First-principles data

We ran DFT-r2SCAN on a Zn atom (bonded to 4 O; 3.84 Å from the defect) at interstitial H (charge -1; as a hydroxyl; nearest metals Ga at 2.6 Å, In at 2.9 Å, In at 3.0 Å, Ga at 3.8 Å and Zn at 3.8 Å) in a-InGaZnO4 (low density, 4.75 g/cc) (remark: such values missed their lab check; a learned potential made the glass; metals trap two of the electrons, and in HSE06 such forms are almost never as stable as charge +1; the sign means little, as η is near 1) and found that its QCC C_Q for Zn-67 is -19.2 MHz and its asymmetry ηQ of the quadrupole coupling tensor is 0.98.